Computed values

r2SCAN+rVV10 run on Ir(111) (clean surface), Cl atom (bonded to In) of intact adsorbed InCl3, coverage 0.98 per nm² (remark: at best metastable, as a reacted form is lower) finished: d_Cl-In = 2.31 Å, height h above the top non-H atom of the adsorbate-free slab = 4.7 Å